Relaxed structures from a DFT study of interstitial H near the interface of amorphous SiO2 on monolayer MoS2

They can include metastable forms and reference structures, such as a clean host or a free molecule. Learned potentials proposed many of the starting structures, and made any amorphous part.

A periodic cell (H9Mo16O86S32Si41, charge -1), relaxed in r2SCAN+rVV10:
184
Lattice="12.6898 0 0 0 10.9897 0 0 0 22.2049" pbc="T T T"
S 2.59 2.626 1.51
S 5.764 2.624 1.518
S 8.933 2.614 1.507
S 12.107 2.616 1.498
S 1.01 5.373 1.508
S 4.179 5.366 1.529
S 7.337 5.356 1.532
S 10.516 5.367 1.502
S 5.764 8.109 1.525
S 8.934 8.117 1.51
S 12.103 8.107 1.51
S 1.005 10.858 1.508
S 4.174 10.861 1.513
S 7.344 10.859 1.512
S 10.52 10.853 1.499
S 2.611 8.106 1.554
Mo 1.004 1.703 3.061
Mo 4.176 1.706 3.066
Mo 7.351 1.701 3.07
Mo 10.522 1.697 3.06
Mo 5.76 4.445 3.089
Mo 8.938 4.443 3.068
Mo 2.588 4.451 3.077
Mo 12.108 4.453 3.053
Mo 1 7.196 3.076
Mo 4.185 7.189 3.094
Mo 7.359 7.195 3.073
Mo 10.518 7.197 3.064
Mo 5.761 9.949 3.075
Mo 8.934 9.941 3.066
Mo 12.106 9.941 3.061
Mo 2.59 9.953 3.079
S 2.585 2.614 4.626
S 5.763 2.608 4.634
S 8.942 2.611 4.624
S 12.108 2.627 4.6
S 0.992 5.362 4.629
S 4.172 5.357 4.646
S 7.359 5.361 4.634
S 10.523 5.363 4.612
S 2.586 8.117 4.638
S 5.778 8.113 4.629
S 8.94 8.113 4.629
S 12.1 8.112 4.627
S 0.994 10.867 4.626
S 4.173 10.878 4.623
S 7.351 10.862 4.628
S 10.518 10.854 4.609
H 5.018 8.723 6.864
H 11.646 6.702 7.111
O 11.021 1.425 7.151
O 4.693 9.482 7.359
H 10.751 0.579 7.524
O 10.911 4.013 7.693
O 10.949 6.686 7.775
H 10.23 8.385 7.833
O 0.562 2.771 7.916
O 9.725 9.213 7.914
Si 11.62 2.609 8.066
O 7.232 9.936 8.085
Si 5.668 10.137 8.468
O 5.216 0.693 8.617
Si 10.779 5.316 8.656
O 3.039 2.188 8.834
Si 8.423 9.156 8.872
Si 1.491 2.391 9.205
O 8.005 7.636 9.245
O 9.299 5.363 9.289
O 5.454 3.178 9.355
Si 4.513 1.874 9.452
O 6.596 5.464 9.482
O 11.337 2.298 9.649
O 0.869 0.979 9.777
O 11.954 5.212 9.757
Si 8.006 6.157 9.871
O 5.533 9.412 9.901
Si 5.488 4.544 10.216
O 4.009 5.181 10.175
O 1.272 3.542 10.344
O 8.696 9.914 10.27
O 1.614 6.136 10.408
Si 12.098 1.137 10.496
O 11.162 10.808 10.489
O 3.702 7.7 10.617
Si 0.546 4.952 10.701
O 4.389 1.575 11.038
Si 3.118 6.258 10.979
Si 4.509 8.999 11.061
Si 9.689 10.768 11.187
O 9.15 1.316 11.285
O 3.424 10.176 11.29
O 8.052 6.059 11.487
O 5.796 4.357 11.795
O 12.42 1.572 12.022
Si 3.73 0.556 12.107
O 10.509 6 12.051
O 0.157 5.063 12.284
O 9.114 3.722 12.417
O 5.406 8.774 12.396
O 6.965 2.179 12.466
Si 8.588 2.188 12.536
Si 9.093 5.356 12.501
O 0.671 10.149 12.473
O 2.346 1.194 12.631
O 3.127 6.037 12.59
O 12.451 7.665 12.749
O 9.754 10.151 12.687
Si 0.818 0.731 12.885
Si 11.845 6.176 12.946
Si 6 3.346 13.029
O 4.777 0.149 13.277
Si 0.632 8.841 13.425
O 7.295 10.337 13.538
O 4.601 2.803 13.641
O 2.168 8.308 13.583
Si 5.759 9.87 13.553
O 9.003 1.352 13.876
Si 2.734 6.83 13.949
Si 8.83 10.707 13.929
O 8.832 5.816 14.019
O 6.763 4.055 14.277
O 0.455 0.922 14.429
O 11.394 6.006 14.495
O 1.53 6.105 14.778
O 4.063 6.938 14.868
O 0.024 9.328 14.854
O 2.697 3.896 15.02
O 5.462 9.197 14.975
Si 3.952 2.918 15.13
Si 9.917 6.122 15.193
O 9.28 10.07 15.311
Si 0.221 10.775 15.574
O 3.469 1.482 15.674
Si 1.724 4.884 15.837
O 9.513 7.544 15.803
Si 4.713 8.056 15.839
Si 6.628 3.786 15.878
O 5.041 3.57 16.149
O 7.403 2.422 16.303
O 0.41 4.045 16.29
O 9.842 4.977 16.337
O 11.685 0.292 16.423
O 1.577 10.748 16.442
Si 9.29 8.985 16.539
O 7.261 4.991 16.75
O 3.56 8.794 16.698
Si 2.579 0.93 16.914
O 5.786 7.437 16.886
O 2.415 5.45 17.191
O 7.785 9.103 17.203
O 9.476 1.198 17.338
Si 8.718 4.912 17.511
O 1.742 2.145 17.57
O 10.438 9.216 17.591
Si 11.022 0.946 17.743
Si 8.201 2.089 17.694
Si 0.461 3.162 17.679
O 3.577 0.213 17.961
O 11.783 2.386 17.958
Si 6.543 8.399 17.977
Si 3.768 9.591 18.105
O 8.726 3.505 18.307
O 9.002 6.111 18.509
O 5.358 9.418 18.498
H 6.747 0.611 18.593
O 7.213 1.429 18.79
Si 2.009 5.332 18.777
O 12.586 8.74 18.808
O 0.832 4.2 18.869
O 11.135 0.066 19.064
O 2.654 9.034 19.115
O 1.475 6.716 19.342
O 7.118 7.666 19.287
Si 11.051 9.36 19.25
H 3.822 4.165 19.359
Si 1.242 8.308 19.562
O 3.314 4.925 19.651
Si 8.649 7.196 19.67
O 9.714 8.36 19.731
H 11.373 9.494 20.71
O 8.593 6.444 21.113
H 7.986 5.703 21.182
O 1.112 8.614 21.153
H 1.936 8.495 21.638

A periodic cell (H9Mo16O86S32Si41, charge -1), relaxed in r2SCAN+rVV10:
184
Lattice="12.6898 0 0 0 10.9897 0 0 0 22.2049" pbc="T T T"
S 2.421 2.728 1.529
S 5.595 2.723 1.531
S 8.767 2.715 1.523
S 11.94 2.72 1.52
S 0.839 5.475 1.529
S 4.007 5.468 1.538
S 7.174 5.46 1.536
S 10.355 5.467 1.522
S 5.593 8.216 1.536
S 8.768 8.224 1.529
S 11.934 8.212 1.533
S 0.835 10.963 1.532
S 4.004 10.965 1.533
S 7.176 10.963 1.53
S 10.352 10.957 1.522
S 2.433 8.215 1.564
Mo 0.836 1.808 3.083
Mo 4.007 1.81 3.085
Mo 7.182 1.805 3.086
Mo 10.354 1.802 3.08
Mo 5.591 4.549 3.094
Mo 8.771 4.546 3.081
Mo 2.421 4.554 3.093
Mo 11.939 4.555 3.077
Mo 0.831 7.299 3.094
Mo 4.014 7.294 3.101
Mo 7.188 7.299 3.082
Mo 10.348 7.298 3.084
Mo 8.764 10.045 3.086
Mo 11.937 10.046 3.086
Mo 2.421 10.057 3.099
Mo 5.592 10.053 3.092
S 2.42 2.72 4.645
S 5.595 2.717 4.647
S 8.773 2.717 4.642
S 11.939 2.729 4.623
S 0.826 5.467 4.649
S 7.188 5.465 4.641
S 10.35 5.463 4.633
S 5.607 8.212 4.639
S 8.764 8.212 4.642
S 11.931 8.215 4.647
S 0.827 10.971 4.649
S 4.007 10.979 4.645
S 7.18 10.966 4.647
S 10.346 10.959 4.631
S 4.008 5.462 4.655
S 2.421 8.219 4.654
H 4.897 8.747 6.938
O 11.031 1.408 7.209
H 11.816 6.748 7.22
O 4.612 9.523 7.43
H 10.83 0.542 7.578
O 10.948 3.992 7.701
O 11.009 6.677 7.739
H 10.182 8.339 7.655
O 9.651 9.154 7.696
O 0.593 2.751 7.927
O 7.183 9.935 8.041
Si 11.655 2.596 8.105
Si 5.642 10.159 8.502
Si 10.818 5.316 8.633
O 5.224 0.719 8.669
Si 8.408 9.121 8.732
O 3.074 2.238 8.818
O 7.966 7.61 9.111
Si 1.531 2.41 9.22
O 9.32 5.377 9.219
Si 4.504 1.884 9.513
O 5.483 3.158 9.47
O 6.606 5.44 9.471
O 11.412 2.315 9.7
O 11.988 5.227 9.741
O 0.948 1.002 9.836
Si 8.016 6.159 9.796
O 5.544 9.46 9.951
O 8.804 9.837 10.116
O 4.038 5.181 10.238
O 1.307 3.568 10.348
Si 5.52 4.552 10.278
O 1.644 6.158 10.402
O 11.241 10.808 10.44
Si 12.17 1.141 10.543
O 3.736 7.709 10.603
Si 0.576 4.975 10.696
Si 3.139 6.281 10.999
O 9.13 1.256 11.103
O 4.265 1.57 11.08
Si 4.509 9.012 11.094
Si 9.733 10.732 11.052
O 8.114 6.107 11.408
O 3.393 10.154 11.361
O 5.867 4.416 11.857
O 10.556 6.022 12.003
O 12.43 1.549 12.086
O 9.144 3.687 12.14
Si 3.675 0.54 12.183
O 6.974 2.162 12.311
Si 8.6 2.167 12.338
O 0.188 5.084 12.277
Si 9.147 5.308 12.362
O 5.407 8.762 12.423
O 3.126 6.093 12.61
O 0.65 10.144 12.612
O 9.746 10.125 12.552
O 2.316 1.147 12.808
O 12.505 7.676 12.818
Si 11.873 6.196 12.934
Si 0.763 0.718 13.046
Si 6.065 3.306 13.012
O 4.795 0.143 13.293
O 7.314 10.342 13.512
O 4.655 2.791 13.617
Si 0.641 8.844 13.574
Si 5.779 9.869 13.564
O 9.041 1.366 13.693
O 2.189 8.326 13.724
Si 8.865 10.727 13.794
O 8.86 5.58 13.912
Si 2.783 6.843 14.007
O 6.893 3.865 14.287
O 11.382 6.021 14.466
O 0.293 0.91 14.566
O 1.62 6.077 14.852
O 4.163 6.909 14.866
O 5.521 9.194 14.996
O 0.013 9.316 14.994
Si 4.051 2.858 15.13
O 2.836 3.887 15.087
Si 9.871 6.061 15.082
O 9.398 10.094 15.156
O 9.256 7.497 15.487
O 3.569 1.403 15.614
Si 4.83 8.005 15.848
Si 0.181 10.769 15.768
Si 6.762 3.601 15.889
Si 1.862 4.869 15.913
O 5.174 3.417 16.163
O 7.558 2.255 16.311
O 9.906 5.019 16.307
Si 9.265 8.923 16.264
O 0.569 4.026 16.39
O 1.675 10.735 16.42
O 3.667 8.676 16.747
O 11.797 0.138 16.837
O 7.353 4.837 16.755
Si 2.713 0.876 16.887
O 5.96 7.421 16.871
O 7.867 9.19 17.073
O 2.573 5.47 17.247
O 10.524 8.782 17.236
O 9.568 0.938 17.417
Si 8.82 4.799 17.49
O 2.009 2.143 17.589
Si 8.363 1.937 17.718
Si 0.674 3.091 17.749
O 3.723 0.134 17.917
Si 6.706 8.432 17.93
O 12.066 2.257 18.019
Si 3.881 9.524 18.116
O 8.934 3.381 18.23
Si 11.038 0.918 18.253
O 9.068 5.974 18.538
O 5.472 9.345 18.525
H 6.757 0.664 18.652
O 0.033 8.344 18.654
Si 11.202 8.959 18.698
O 7.289 1.443 18.836
Si 2.261 5.244 18.841
O 1.08 4.13 18.945
O 2.733 9.007 19.129
O 7.457 7.82 19.221
O 11.264 10.484 19.15
H 4.085 4.036 19.26
H 10.506 1.586 19.496
O 1.796 6.612 19.537
Si 1.381 8.172 19.542
O 3.616 4.796 19.614
Si 8.889 7.138 19.634
O 10.19 8.095 19.673
O 0.956 8.665 21.026
O 8.752 6.537 21.132
H 7.99 5.978 21.307
H 1.667 8.727 21.673

A periodic cell (H9Mo16O86S32Si41, charge -1), relaxed in r2SCAN+rVV10:
184
Lattice="12.6898 0 0 0 10.9897 0 0 0 22.2049" pbc="T T T"
S 0.663 0.033 1.33
S 3.841 0.031 1.326
S 7.017 0.035 1.343
S 10.184 0.031 1.341
S 2.253 2.785 1.334
S 5.434 2.785 1.344
S 11.773 2.781 1.34
S 0.672 5.526 1.341
S 3.844 5.525 1.349
S 2.263 8.259 1.343
S 5.431 8.269 1.347
S 11.772 8.27 1.336
S 8.605 2.781 1.35
S 7.008 5.518 1.371
S 10.197 5.521 1.358
S 8.604 8.285 1.355
Mo 0.672 1.861 2.893
Mo 3.84 1.865 2.886
Mo 7.017 1.864 2.905
Mo 10.191 1.861 2.904
Mo 2.257 4.611 2.902
Mo 5.423 4.607 2.915
Mo 8.609 4.607 2.913
Mo 11.779 4.612 2.904
Mo 0.672 7.358 2.896
Mo 3.841 7.353 2.907
Mo 7.024 7.36 2.908
Mo 10.189 7.358 2.905
Mo 2.252 10.104 2.883
Mo 5.426 10.111 2.893
Mo 8.6 10.107 2.906
Mo 11.775 10.104 2.893
S 0.672 0.03 4.449
S 3.829 0.04 4.433
S 11.784 2.783 4.446
S 5.43 8.277 4.448
S 7.008 0.033 4.46
S 10.187 0.025 4.451
S 2.258 2.773 4.451
S 5.422 2.77 4.46
S 8.607 2.772 4.466
S 0.671 5.53 4.461
S 3.837 5.524 4.467
S 7.018 5.525 4.467
S 10.194 5.526 4.465
S 2.254 8.281 4.454
S 8.605 8.276 4.468
S 11.777 8.275 4.456
H 5 9.21 6.571
O 11.191 1.34 7.074
H 11.721 6.577 7.109
O 4.771 9.92 7.183
H 10.81 0.526 7.42
O 11.017 3.917 7.7
O 11.056 6.585 7.805
H 10.272 8.336 7.815
O 0.678 2.671 7.934
O 9.739 9.145 7.886
Si 11.734 2.507 8.046
O 7.245 9.85 8.166
Si 5.682 10.126 8.496
Si 10.884 5.21 8.677
O 3.146 2.054 8.908
Si 8.465 9.06 8.882
O 5.395 0.636 9.024
Si 1.586 2.259 9.228
O 8.091 7.53 9.239
O 9.412 5.269 9.331
O 5.481 3.172 9.534
O 11.415 2.155 9.615
O 6.721 5.363 9.59
Si 4.575 1.855 9.67
O 5.298 9.087 9.67
O 0.949 0.845 9.776
O 12.055 5.076 9.78
Si 8.126 6.076 9.915
O 4.169 5.287 10.333
O 8.757 9.784 10.295
O 1.363 3.4 10.377
Si 5.588 4.536 10.387
Si 12.173 1.005 10.482
O 1.703 6.002 10.454
O 11.218 10.69 10.498
Si 0.643 4.813 10.725
O 3.544 7.738 10.989
Si 4.508 8.998 11.063
Si 3.141 6.209 11.155
Si 9.741 10.667 11.187
O 9.167 1.203 11.264
O 4.332 1.715 11.269
O 3.542 10.273 11.299
O 8.198 6.032 11.534
O 12.483 1.447 12.007
O 5.891 4.349 11.973
O 10.646 5.926 12.07
Si 3.759 0.573 12.263
O 9.22 3.63 12.306
O 0.263 4.927 12.309
O 5.602 8.905 12.262
O 7.037 2.138 12.529
Si 8.662 2.121 12.507
Si 9.237 5.252 12.492
O 0.768 10.035 12.59
O 3.085 5.859 12.741
O 9.803 10.075 12.698
O 12.583 7.561 12.828
O 2.356 1.099 12.864
Si 0.807 0.631 12.975
Si 11.986 6.065 12.963
Si 6.122 3.308 13.184
O 4.829 0.124 13.395
Si 0.729 8.735 13.558
Si 5.846 9.852 13.566
O 7.376 10.341 13.67
O 2.238 8.165 13.774
O 9.131 1.325 13.857
O 4.749 2.799 13.881
Si 8.935 10.689 13.944
O 9.007 5.573 14.047
Si 2.771 6.665 14.117
O 6.98 3.956 14.405
O 0.24 0.841 14.46
O 11.56 5.863 14.509
O 5.517 9.028 14.892
O 1.61 5.931 14.991
O 4.142 6.774 14.966
O 0.109 9.249 14.977
Si 10.085 6.004 15.176
O 9.47 10.082 15.323
Si 4.194 2.9 15.416
O 2.874 3.792 15.39
O 9.616 7.485 15.584
Si 0.342 10.722 15.649
Si 4.8 7.952 15.861
O 3.857 1.451 16.023
Si 6.896 3.774 16.02
Si 1.842 4.788 16.13
O 1.835 10.812 16.225
O 5.321 3.607 16.351
O 10.098 4.998 16.437
Si 9.41 8.864 16.398
O 7.702 2.431 16.475
O 0.557 3.901 16.608
O 11.969 0.136 16.752
O 3.706 8.712 16.758
O 7.544 5.004 16.855
O 5.937 7.353 16.855
Si 2.783 0.817 17.065
O 7.971 8.98 17.14
O 2.48 5.458 17.456
O 10.59 8.925 17.468
O 9.743 1.175 17.581
Si 8.994 4.95 17.622
O 1.935 1.993 17.782
Si 8.485 2.127 17.879
Si 6.697 8.332 17.914
Si 11.252 0.805 18.027
Si 0.691 3.023 18
H 1.286 8.859 18.021
Si 3.962 9.373 18.247
O 3.548 10.954 18.184
O 12.059 2.174 18.388
O 9.036 3.557 18.444
O 5.614 9.437 18.397
O 9.289 6.203 18.571
H 6.985 0.715 18.801
O 7.485 1.515 18.991
Si 11.001 9.076 19.048
Si 2.12 5.353 19.063
O 1.071 4.077 19.166
O 7.229 7.585 19.24
O 11.184 10.71 19.23
Si 1.335 8.346 19.42
O 3.193 8.572 19.369
O 12.268 8.246 19.456
O 1.493 6.695 19.621
H 3.901 4.174 19.696
Si 8.735 7.214 19.719
O 3.461 4.999 19.912
O 9.684 8.509 19.861
O 1.308 9.315 20.777
H 2.211 9.578 20.977
O 8.659 6.462 21.146
H 7.904 5.886 21.3

A periodic cell (H9Mo16O86S32Si41, charge -1), relaxed in r2SCAN+rVV10:
184
Lattice="12.6898 0 0 0 10.9897 0 0 0 22.2049" pbc="T T T"
S 0.83 0.029 1.391
S 4.006 0.027 1.376
S 7.183 0.03 1.393
S 10.35 0.025 1.394
S 2.417 2.784 1.38
S 5.6 2.78 1.388
S 8.772 2.775 1.397
S 11.938 2.779 1.389
S 0.836 5.526 1.391
S 4.008 5.523 1.395
S 7.18 5.517 1.41
S 10.361 5.521 1.405
S 2.433 8.256 1.399
S 5.596 8.266 1.396
S 8.772 8.282 1.407
S 11.931 8.261 1.4
Mo 0.838 1.863 2.943
Mo 4.006 1.864 2.931
Mo 2.423 4.607 2.949
Mo 2.423 10.1 2.938
Mo 5.591 10.109 2.943
Mo 11.937 10.098 2.95
Mo 7.182 1.86 2.951
Mo 10.357 1.857 2.954
Mo 5.591 4.604 2.956
Mo 8.774 4.602 2.959
Mo 11.943 4.608 2.953
Mo 4.008 7.349 2.957
Mo 0.839 7.354 2.951
Mo 7.189 7.355 2.954
Mo 10.351 7.352 2.961
Mo 8.764 10.102 2.958
S 0.838 0.03 4.5
S 3.999 0.044 4.483
S 7.172 0.031 4.51
S 10.35 0.021 4.502
S 2.424 2.772 4.499
S 5.588 2.769 4.503
S 8.771 2.769 4.514
S 11.948 2.78 4.497
S 0.838 5.523 4.511
S 4.006 5.518 4.513
S 7.183 5.52 4.511
S 10.357 5.518 4.515
S 2.423 8.276 4.508
S 5.599 8.272 4.496
S 8.765 8.271 4.518
S 11.941 8.269 4.513
H 4.853 9.008 6.62
O 11.174 1.368 7.113
O 4.619 9.751 7.187
H 11.836 6.681 7.295
H 10.807 0.549 7.463
O 10.993 3.945 7.706
H 10.207 8.344 7.722
O 11.04 6.622 7.834
O 9.667 9.151 7.761
O 0.654 2.716 7.971
O 7.155 9.832 8.02
Si 11.711 2.543 8.078
Si 5.602 10.081 8.422
Si 10.835 5.235 8.684
O 5.306 0.622 8.847
Si 8.387 9.071 8.75
O 3.103 2.101 8.947
O 8.02 7.542 9.118
Si 1.544 2.292 9.274
O 9.328 5.282 9.255
O 5.491 3.142 9.497
O 6.609 5.404 9.527
Si 4.569 1.829 9.608
O 11.39 2.202 9.649
O 5.327 9.093 9.668
O 0.906 0.864 9.79
O 11.983 5.092 9.812
Si 8.036 6.1 9.819
O 8.678 9.824 10.147
Si 5.536 4.514 10.35
O 1.284 3.41 10.438
O 4.056 5.147 10.358
O 11.148 10.714 10.409
Si 12.125 1.012 10.487
O 1.632 6.001 10.528
Si 0.556 4.822 10.783
O 3.597 7.628 10.942
Si 4.504 8.927 11.035
Si 9.655 10.691 11.065
O 9.08 1.226 11.156
O 4.427 1.591 11.2
Si 3.097 6.138 11.198
O 3.508 10.18 11.259
O 8.133 6.081 11.432
O 5.906 4.369 11.925
O 12.413 1.371 12.038
O 10.567 5.983 12.048
Si 3.75 0.503 12.184
O 9.145 3.658 12.194
O 5.578 8.837 12.247
Si 8.599 2.143 12.412
O 0.145 4.934 12.36
Si 9.15 5.282 12.396
O 6.976 2.14 12.486
O 0.787 10 12.593
O 9.707 10.077 12.565
O 2.345 1.115 12.67
O 3.041 5.817 12.791
Si 0.837 0.602 12.94
O 12.545 7.567 12.87
Si 11.881 6.101 12.99
Si 6.051 3.305 13.134
O 4.748 0.044 13.377
Si 5.808 9.808 13.531
Si 0.744 8.715 13.581
O 7.304 10.385 13.571
O 9.103 1.336 13.745
O 4.627 2.835 13.748
O 2.241 8.118 13.786
Si 8.867 10.706 13.82
O 8.844 5.575 13.941
Si 2.727 6.607 14.187
O 6.871 3.898 14.407
O 0.464 0.843 14.476
O 11.374 5.944 14.517
O 5.581 8.957 14.867
O 4.136 6.727 14.997
O 0.16 9.264 15
O 1.54 5.966 15.094
Si 9.866 5.997 15.12
O 9.378 10.05 15.18
Si 4.025 2.871 15.274
O 2.847 3.927 15.377
O 9.291 7.438 15.569
O 3.513 1.392 15.655
Si 0.289 10.749 15.67
Si 4.839 7.906 15.845
Si 6.758 3.624 16.005
O 5.2 3.338 16.304
Si 1.771 4.791 16.256
O 9.865 4.932 16.326
Si 9.245 8.883 16.285
O 7.622 2.307 16.425
O 11.675 0.154 16.482
O 1.586 10.833 16.625
O 3.721 8.732 16.675
O 0.582 3.901 16.83
O 7.34 4.856 16.894
O 5.951 7.374 16.917
Si 2.722 0.945 17.005
O 7.853 9.148 17.093
O 10.517 8.869 17.255
O 2.479 5.576 17.516
Si 8.838 4.84 17.57
O 9.543 1.001 17.663
O 2.146 2.223 17.745
O 3.791 0.14 17.925
Si 11.145 0.841 17.851
Si 8.34 2.033 17.868
Si 6.691 8.396 17.96
O 11.867 2.242 18.051
Si 3.905 9.529 18.078
Si 0.707 2.9 18.368
O 8.943 3.456 18.396
O 9.183 6.089 18.51
O 5.47 9.312 18.548
H 6.61 0.864 18.72
O 0.014 8.493 18.674
Si 11.187 9.075 18.707
O 7.265 1.523 18.967
O 2.721 9.024 19.046
O 11.3 10.671 19.02
Si 2.134 5.387 19.11
O 0.974 4.291 19.269
O 7.457 7.809 19.257
H 0.812 2.023 19.616
H 3.952 4.217 19.604
Si 8.928 7.211 19.643
Si 1.356 8.331 19.6
O 10.159 8.278 19.707
O 1.648 6.772 19.805
O 3.507 5.011 19.91
O 1.013 9.009 21.041
H 0.888 9.964 21.044
O 8.855 6.559 21.117
H 8.085 6.023 21.329

A periodic cell (H9Mo16O86S32Si41, charge +1), relaxed in r2SCAN+rVV10:
184
Lattice="12.6898 0 0 0 10.9897 0 0 0 22.2049" pbc="T T T"
H 0.91 10.529 0.212
S 5.694 2.534 1.51
S 8.851 2.529 1.509
S 2.53 2.563 1.482
S 12.006 2.558 1.477
S 0.928 5.297 1.5
S 4.114 5.282 1.515
S 7.268 5.277 1.522
S 10.425 5.287 1.503
S 2.538 7.996 1.538
S 5.694 8.023 1.522
S 8.848 8.038 1.528
S 12.004 8 1.512
S 4.12 10.772 1.498
S 7.269 10.772 1.518
S 10.413 10.767 1.502
S 0.917 10.746 1.569
Mo 0.925 1.665 3.019
Mo 12.022 4.377 3.044
Mo 4.095 1.619 3.051
Mo 7.271 1.612 3.072
Mo 10.446 1.615 3.057
Mo 2.517 4.372 3.058
Mo 5.685 4.359 3.076
Mo 8.858 4.358 3.069
Mo 0.92 7.113 3.074
Mo 4.113 7.099 3.083
Mo 7.276 7.11 3.078
Mo 10.431 7.106 3.074
Mo 2.549 9.842 3.058
Mo 11.986 9.833 3.057
Mo 5.686 9.862 3.075
Mo 8.848 9.859 3.082
S 2.502 2.536 4.605
S 5.677 2.523 4.626
S 8.867 2.525 4.626
S 12.041 2.552 4.585
S 0.918 5.277 4.619
S 4.098 5.268 4.635
S 7.275 5.271 4.634
S 10.442 5.274 4.62
S 2.517 8.028 4.633
S 5.694 8.027 4.636
S 8.852 8.024 4.643
S 12.017 8.025 4.633
S 0.92 10.792 4.566
S 4.096 10.79 4.617
S 7.265 10.778 4.64
S 10.436 10.776 4.622
O 11.047 1.445 7.138
H 4.681 8.574 7.249
O 4.597 9.52 7.395
H 10.718 0.632 7.539
H 11.922 6.919 7.525
O 10.932 4.042 7.666
H 10.17 8.4 7.692
O 9.637 9.214 7.722
O 11.011 6.728 7.769
O 0.577 2.794 7.901
O 7.165 9.966 8.025
Si 11.636 2.639 8.058
Si 5.62 10.17 8.477
O 5.203 0.732 8.613
Si 10.795 5.347 8.632
Si 8.381 9.162 8.744
O 3.052 2.236 8.829
O 7.955 7.641 9.095
Si 1.503 2.42 9.198
O 9.289 5.393 9.198
O 5.471 3.195 9.418
Si 4.511 1.905 9.475
O 6.575 5.48 9.465
O 11.349 2.332 9.638
O 11.969 5.238 9.734
O 0.884 1.008 9.772
Si 7.992 6.19 9.78
O 5.522 9.438 9.909
O 8.729 9.877 10.145
O 4.009 5.185 10.24
O 1.275 3.566 10.338
Si 5.499 4.571 10.261
O 1.626 6.163 10.418
O 11.166 10.836 10.428
Si 12.107 1.16 10.477
O 3.719 7.709 10.65
Si 0.556 4.977 10.689
Si 3.119 6.275 11.024
O 9.072 1.301 11.145
O 4.363 1.587 11.054
Si 4.507 9.023 11.082
Si 9.67 10.773 11.07
O 3.41 10.188 11.322
O 8.086 6.145 11.395
O 5.838 4.434 11.845
O 12.403 1.58 12.014
O 10.534 6.057 11.984
Si 3.707 0.576 12.127
O 9.11 3.742 12.189
O 0.163 5.093 12.271
O 6.944 2.215 12.42
Si 8.569 2.223 12.384
Si 9.118 5.367 12.361
O 5.411 8.815 12.413
O 0.688 10.18 12.516
O 3.101 6.068 12.64
O 9.711 10.172 12.58
O 2.334 1.232 12.662
O 12.49 7.709 12.752
Si 0.804 0.769 12.898
Si 11.858 6.227 12.896
Si 6.025 3.386 13.054
O 4.75 0.184 13.31
Si 0.655 8.873 13.464
O 7.279 10.412 13.531
Si 5.752 9.917 13.562
O 9.033 1.423 13.737
O 4.616 2.888 13.694
O 2.181 8.334 13.673
Si 8.827 10.79 13.809
O 8.843 5.699 13.909
Si 2.746 6.849 14.015
O 6.841 4.011 14.318
O 0.421 0.981 14.444
O 11.387 6.075 14.443
O 1.558 6.125 14.878
O 4.101 6.946 14.915
O 0.037 9.378 14.894
O 5.5 9.223 14.99
Si 9.884 6.132 15.062
Si 4.024 2.965 15.208
O 2.782 3.966 15.226
O 9.325 10.185 15.206
O 9.325 7.57 15.544
Si 0.249 10.835 15.587
O 3.526 1.518 15.72
Si 6.728 3.795 15.92
Si 4.776 8.071 15.857
Si 1.759 4.947 15.979
O 5.154 3.548 16.225
O 9.893 5.082 16.292
Si 9.227 8.994 16.288
O 7.558 2.475 16.4
O 11.732 0.316 16.512
O 0.472 4.063 16.465
O 1.604 10.819 16.465
O 3.621 8.793 16.737
O 7.332 5.04 16.775
O 5.881 7.495 16.916
Si 2.645 0.962 16.954
O 7.842 9.212 17.128
O 2.382 5.598 17.34
O 10.504 9.023 17.272
Si 8.808 5.029 17.491
O 9.575 1.261 17.564
O 1.861 2.171 17.687
Si 8.319 2.227 17.82
Si 0.583 3.171 17.841
Si 11.123 0.964 17.851
O 3.624 0.211 17.998
Si 6.635 8.5 17.968
Si 3.83 9.598 18.128
O 11.949 2.319 18.201
O 8.893 3.661 18.349
O 9.131 6.289 18.427
O 5.415 9.441 18.544
H 6.724 0.928 18.739
O 12.624 8.697 18.831
Si 11.089 9.231 18.758
Si 2.064 5.395 18.93
O 7.315 1.656 18.952
O 0.941 4.21 19.039
O 11.18 10.838 19.046
O 2.688 9.032 19.129
O 7.354 7.901 19.292
H 3.993 4.365 19.382
O 1.489 6.74 19.606
Si 8.846 7.328 19.632
Si 1.301 8.341 19.622
O 3.418 5.042 19.747
O 10.042 8.438 19.731
O 8.836 6.594 21.073
H 8.157 5.93 21.224
O 1.057 8.875 21.157
H 1.669 8.463 21.787
